Simulation summary

Calculations on Ta7YSe4 [C2/m] (small pair separation) with HSE12 (remark: doubtful: it includes the strain energy of another functional's geometry) yield a defect–defect interaction energy (negative if attractive) of -0.241 eV.

Calculations on Sn substituting for In (site 2 of 2) in BaIrIn2 [R3m] (1 in 16) with PET-OMAD-S (machine-learned potential) yield a substitution energy E_sub of -0.4 eV.

Calculations on Cu5NiPt4 [C2/m] with DFT-r2SCAN yield a density of electronic states g(E) within roughly 0.2 eV on either side of the Fermi level of 0.593 states/eV per atom, a DOS spin polarization near EF of -29.75 % and a maximum local spin moment of 0.935 μ_B.

With DFT (LDA), we obtain for a neutral aluminum-on-copper antisite (next to 6 Al and 8 Cu) in Al3Cu4 [R-3] (28 atoms per supercell) a density of electronic states g(E) within roughly 0.4 eV on either side of the Fermi level of 0.267 states/eV per atom.

With DFT-HSE06, we obtain for majindeite (Mo3Mg2O8) a theoretical largest gap near EF of 1.901 eV and a theoretical electronic gap between occupied and empty levels of 1.901 eV.

When RhAsS (pyrite-type derivative) is measured, the density is 7.22 g/cm³ (298 K, X-ray density). Calculations on RhAsS [Pmn21] with DFT-r2SCAN yield a lattice parameter a of 3.661 Å, a b of 4.743 Å, a unit-cell parameter c of 5.816 Å, a density of 6.903 g/cm³, a mean NN distance of 2.338 Å and a shortest interatomic distance of 2.314 Å.

Calculations on a (11-20) slab of GaVO2 [R-3m] (film thickness 5.5 Å) with PET-MAD-S 1.6 (machine-learned potential) yield a surface energy of 1.4 J/m^2.

With DFT-HSE06, we obtain for the (11-20) surface of EuCdPb [P63mc] (7.5 Å film) a magnetic moment per atom of 2.3 μB/atom.

With vdW-DF3-opt2, we obtain for a neutral N vacancy (site 2 of 3) in Sc6N5 [C2/m] (33-atom cell, Sc-rich) (remark: doubtful: it includes the strain energy of another functional's geometry) a defect formation energy of 0.3 eV.

Calculations on a (11-20) slab of Ga2ZnPdSc4 [R-3m] (film thickness 9.3 Å) with SevenNet-0 (machine-learned potential) yield a surface energy of 1.0 J/m^2.

With DFT-HSE06, we obtain for Hg substituting for Al (14-fold site) in ScTiCu4Al2 [P4/mmm] (1 in 8) (remark: doubtful: it includes the strain energy of another functional's geometry) a substitution energy E_sub of 0.7 eV.

Calculations on 1T-TiTe2 [P-3m1] with DFT (LDA) yield a density of electronic states g(E) within roughly 0.4 eV on either side of the Fermi level of 0.567 states/eV per atom.

Calculations on the (100) surface of CsTl2NbTe4 [I-42m] (8.2 Å film) with HISS yield a CBM depth below vacuum of 3.6 eV.

With DFT-HSE06, we obtain for a (010) slab of Ag2CoSc3 [Cmmm] (film thickness 6.8 Å) (remark: doubtful) a density of electronic states g(E) within roughly 0.2 eV on either side of the Fermi level of 0.513 states/eV per atom.

Calculations on Ir substituting for Ni in Ni2In3 [P-3m1] (1 in 12) with DFT-r2SCAN yield a substitution energy E_sub of -0.1 eV.

With DFT-r2SCAN, we obtain for indium on the tantalum site in L21 AlCo2Ta (1 out of 8) a substitution energy E_sub of 1.7 eV.

Calculations on Al5Ba5Si [P-6m2] with HSE12s (remark: doubtful) yield a density of electronic states g(E) within roughly 0.4 eV on either side of the Fermi level of 0.339 states/eV per atom.

Calculations on GaTi3O6 [R3] with DFT-r2SCAN (remark: doubtful: two programs disagree under PBEsol) yield a unit-cell parameter c of 13.98 Å.

Calculations on a neutral tellurium vacancy (site 1 of 5) in Pt5S2Se3Te5 [P3m1] (60 atoms per supercell) with r2SCAN+D3(BJ) yield a density of electronic states g(E) within roughly 0.4 eV on either side of the Fermi level of 0.284 states/eV per atom.

With DFT-PBEsol, we obtain for a (100) slab of Sn2Nb2ZrHf [I4mm] (film thickness 8.0 Å) a density of electronic states g(E) within roughly 0.2 eV on either side of the Fermi level of 1.230 states/eV per atom.

Calculations on a (11-20) slab of AlPdSr2 [R3m] (film thickness 4.4 Å) with HSE03 yield an electron work function of 2.8 eV.

With DFT-HSE06, we obtain for Al4Co2Ru3Ta [Amm2] a density of electronic states g(E) within roughly 0.2 eV on either side of the Fermi level of 0.228 states/eV per atom and a DOS spin polarization near EF of 4.64 %.

With DFT-HSE06, we obtain for a (10-10) slab of Sc2AsTe [R-3m] (film thickness 11.3 Å) a density of electronic states g(E) within roughly 0.2 eV on either side of the Fermi level of 0.357 states/eV per atom.

With DFT-r2SCAN, we obtain for a neutral aluminum vacancy (next to 6 Al, 3 Nb and 3 Zr) in Al2NbZr3C2 [P3m1] (32 atoms per supercell) a density of electronic states g(E) within roughly 0.4 eV on either side of the Fermi level of 0.454 states/eV per atom.